Computed values

LuNbO4 [P2_1, monoclinic] by PBEsol (remark: doubtful) -> c-axis length 5.306 Å, average of the 7 shortest interatomic distances from the Lu site 2.246 Å
ordered Sc0.5Al0.5N [P4/mmm, tetragonal], -1.2% (100) biaxial strain by PBEsol -> c-axis length 4.263 Å, density 4.251 g/cc, ⟨d_NN⟩ 2.132 Å, shortest Al–neighbor distance in the first coordination shell 2.132 Å, d_max from Al to its first coordination shell 2.140 Å, strain along the (100) plane normal 0.513 %
Pt3Ni4Ge3Si [P3m1, trigonal], +1.6% (0001) biaxial strain by r2SCAN (remark: doubtful) -> c-axis length 11.55 Å
Cu2InGaSe4 [I-4], +1.5% biaxial strain in the (100) plane by PBEsol -> c-axis length 11.55 Å, density 5.632 g/cc, ⟨d_NN⟩ 2.435 Å, shortest Se–neighbor distance in the first coordination shell 2.399 Å, d_max from Se to its first coordination shell 2.613 Å, strain along the (100) plane normal -1.959 %
Si3CGe2 [P3m1, trigonal], -1.5% (10-10) biaxial strain by PBEsol -> c-axis length 8.943 Å, density 3.934 g/cc, ⟨d_NN⟩ 2.131 Å, shortest Ge–neighbor distance in the first coordination shell 2.288 Å, d_max from Ge to its first coordination shell 2.349 Å, strain along the (10-10) plane normal 1.179 %
CoTiO3 [R-3], -3% biaxial strain in the (10-10) plane by PBE -> c-axis length 13.58 Å, density 5.121 g/cc, ⟨d_NN⟩ 1.899 Å, shortest Ti–neighbor distance in the first coordination shell 1.858 Å, d_max from Ti to its first coordination shell 2.121 Å, strain along the (10-10) plane normal 3.000 %; vs measured: unstrained CoTiO3 (R-3): density = 4.987 g/cm³; unstrained CoTiO3 (ilmenite type, R-3): a = 5.066, c = 13.918 Å (298 K, X-ray diffraction)
ordered Sn0.2Ge0.8 [R3m, rhombohedral], -1.2% (010) biaxial strain by PBE -> c-axis length 50.80 Å, density 5.250 g/cc, ⟨d_NN⟩ 2.512 Å, shortest Ge–neighbor distance in the first coordination shell 2.470 Å, d_max from Ge to its first coordination shell 2.664 Å, strain along the (010) plane normal 0.700 %
Ba2TiSnO6 [P4/mmm, tetragonal], -0.8% (100) biaxial strain by PBE -> c-axis length 8.131 Å, density 6.481 g/cc, ⟨d_NN⟩ 2.181 Å, shortest Ba–neighbor distance in the first coordination shell 2.839 Å, d_max from Ba to its first coordination shell 2.946 Å, strain along the (100) plane normal 0.566 %
Cs2SnICl5 [I4mm, tetragonal], +1.5% (100) biaxial strain by PBE -> c-axis length 10.82 Å, density 3.348 g/cc, ⟨d_NN⟩ 2.839 Å, shortest Cl–neighbor distance in the first coordination shell 2.467 Å, d_max from Cl to its first coordination shell 2.493 Å, strain along the (100) plane normal -0.946 %
YCu4Al8 [I4/mmm, tetragonal], +2% (100) biaxial strain by PBE -> c-axis length 5.246 Å, density 4.529 g/cc, ⟨d_NN⟩ 2.634 Å, shortest Y–neighbor distance in the first coordination shell 3.019 Å, d_max from Y to its first coordination shell 3.390 Å; vs measured: unstrained YCu4Al8 (CeMn4Al8 type, I4/mmm): a = 8.72, c = 5.16 Å
FeRuCo3Ni3 [P-4m2, tetragonal], -2% strain applied along the [100] axis by PBE -> c-axis length 7.105 Å, density 9.305 g/cc, ⟨d_NN⟩ 2.489 Å, shortest Ru–neighbor distance in the first coordination shell 2.522 Å, d_max from Ru to its first coordination shell 2.569 Å, mean lateral strain ε_lat 0.780 %
Ni4AgCuSn2 [R-3m, rhombohedral], +0.8% strain applied along the [1-100] axis by PBE -> c-axis length 21.21 Å, density 9.420 g/cc, ⟨d_NN⟩ 2.573 Å, shortest Cu–neighbor distance in the first coordination shell 2.531 Å, d_max from Cu to its first coordination shell 2.619 Å, mean lateral strain ε_lat -0.348 %
Zn2HfSnO6 [R3], +1.6% biaxial strain in the (10-10) plane by PBE -> c-axis length 14.64 Å, density 7.164 g/cc, ⟨d_NN⟩ 1.993 Å, shortest Hf–neighbor distance in the first coordination shell 2.067 Å, d_max from Hf to its first coordination shell 2.172 Å, strain along the (10-10) plane normal -0.811 %
LiGaSe2 [P-6m2, hexagonal] by PBE+D3(BJ) (remark: doubtful) -> c-axis length 16.04 Å, average of the 4 shortest interatomic distances from the Li site 2.592 Å
Mg3Li2Au [P-3m1], -0.75% biaxial strain in the (10-10) plane by PBEsol -> c-axis length 5.691 Å, density 4.447 g/cc, ⟨d_NN⟩ 2.760 Å, shortest Li–neighbor distance in the first coordination shell 2.721 Å, d_max from Li to its first coordination shell 3.426 Å, strain along the (10-10) plane normal 0.393 %
AgBiSeTe [R3m, rhombohedral], -2.4% (11-20) biaxial strain by PBEsol -> c-axis length 18.59 Å, density 7.003 g/cc, ⟨d_NN⟩ 2.752 Å, shortest Te–neighbor distance in the first coordination shell 2.785 Å, d_max from Te to its first coordination shell 2.832 Å, strain along the (11-20) plane normal 2.539 %